DFT results

When the point defect Mn_Sb (6-fold site) in rhombohedral Sb4Te3 (space group R-3m, #166) (1-in-28 replacement) is calculated with CAM-B3LYP (remark: doubtful), the calculated largest Eg near the Fermi energy is 1.367 eV and the calculated HOMO-LUMO energy gap ΔEHL is 1.367 eV.

When the point defect Ru_Pb (site 2 of 2) in orthorhombic Pb3O4 (space group Pbam, #55) (1-in-12 replacement) is calculated with HSE06, the calculated largest Eg near the Fermi energy is 1.160 eV and the calculated HOMO-LUMO energy gap ΔEHL is 1.160 eV. Measurements on Pb3O4 (P42/mbc) find a band gap of 2.1 eV (n-type).